Calculated properties

MoCl5 on Si(100)-(2×1) with each dimer atom capped by a single H (non-dissociative adsorption, θ = 0.85 nm⁻²) was studied in r2SCAN+rVV10 (remark: the gap nearly closes, so it's sensitive to the cell and method), where its length of the shortest adsorbate-to-surface Mo-H bond equals 1.96 angstrom and its largest change in Mo–Cl bond distance upon adsorption equals 0.077 angstrom.